DFT results

Within RPBE//rev-vdW-DF2, the elementary step cyclo[CCH2CH2CCHCH2CHCH]* + O* -> cyclo[CCCH2CH2CCHCH2CH]* + OH* on the Ir(100) surface is found to have an energy barrier measured from the isolated adsorbed reactants of 0.78 eV.

Within RPBE//rev-vdW-DF2, the reaction MoH2Cp2* + O* → MoH2(Cp)* + cyclo[CH(O)CHCHCHCH]* on Mo(110) precovered with 6.8 O per nm² (1.75 nm² surface supercell) (remark: an adsorbate's ring lies on the surface, and has nearly left its metal; the barrier may be far too high, as the path may not begin at the reactant's lowest pose; the barrier may be too low, as DFT didn't follow the whole path; DFT didn't follow the whole path) is found to have an energy barrier measured from the isolated adsorbed reactants of 1.77 eV.

Within RPBE//rev-vdW-DF2, the reaction Rh(cod)(Cp)* + O* → Rh(cyclo[CH2CH2CHCHCH2CHCHCH])(Cp)* + OH* on Rh(211) precovered with 7.9 O per nm² (1.78 nm² cell, cod: 1,5-cyclooctadiene) (remark: the surface itself rearranges; the layer rearranges into a higher form than its reference, and a lower one may exist; an adsorbate's ring lies on the surface, and has nearly left its metal; the barrier may be too high, as the path starts above the reactants' lowest state; the top lies below the separated reactants or products) is found to have an energy barrier measured from the isolated adsorbed reactants of -1.16 eV.

Within optB88-vdW//rev-vdW-DF2, the surface reaction Ru(CO)4(ads) + O(ads) → Ru(CO)3(ads) + CO2(ads) on Ru(0001) bearing 5.0 preadsorbed O per nm² (1.59 nm² surface supercell) (remark: the same calculation in rev-vdW-DF2 missed its lab check on clean surfaces' barriers; a ligand is bound by another atom than usual; the barrier may be too low, as DFT didn't follow the whole path; DFT didn't follow the whole path) is found to have an energy barrier measured from the isolated adsorbed reactants of 1.66 eV.